Task: estimate the LAK result for L12 Al3Lu (r2SCAN lattice parameters and atomic positions).
Answer: ballistic conductance per unit area across the (001) plane 0.572 ×10¹⁵ S/m², ballistic conductance per unit area across the (110) plane 0.566 ×10¹⁵ S/m² and ballistic conductance per unit area across the (111) plane 0.541 ×10¹⁵ S/m²

Q: What does PBE0-D3(BJ)//ωB97X-D3(BJ) give for a reaction intermediate of Al(CH3)2Cl + AlH3 → AlH(CH3)Cl + AlH2(CH3) (ligand exchange, gas phase) (singlet, both breaking and forming bonds present) (remark: not checked against measurements)?
A: The relative enthalpy at 298 K (vs. separated reactants) is -116.2 kJ/mol.

Task: estimate the optB88-vdW//rev-vdW-DF2 result for Co(CH3CH(CH3)NC(CH3)NC(CH3)CH3) adsorbed on Co/Si-terminated CoSi(100) (remark: the same calculation in rev-vdW-DF2 missed its lab check).
Answer: formation energy relative to Co(s), CH4(g), NH3(g) and H2(g) 5.61 eV

Q: What does DFT (r2SCAN) give for an As vacancy defect (Vac_{As}) in ZB gallium arsenide (q = +1) (remark: such values missed their lab check; one k-point can split like atoms by about 0.3 eV)?
A: The As 3d binding-energy shift from the defect-free crystal in the initial-state approximation (average of 2 atoms 3.8 Å from the defect center) is 0.25 eV, the As 3d binding-energy shift from the defect-free crystal in the initial-state approximation (average of 2 atoms 3.9 Å from the defect center) is 0.13 eV, the mean As 3d BE shift vs. defect-free bulk in the initial-state approximation (2 atoms 4.0 Å from the defect centre, lower-valued of 2 groups at this distance) is 0.10 eV, the mean As 3d BE shift vs. defect-free bulk in the initial-state approximation (4 atoms 4.0 Å from the defect centre, higher-valued of 2 groups at this distance) is 0.39 eV and the As 3d binding-energy shift from the defect-free crystal in the initial-state approximation (average of 2 atoms 4.1 Å from the defect center) is 0.35 eV.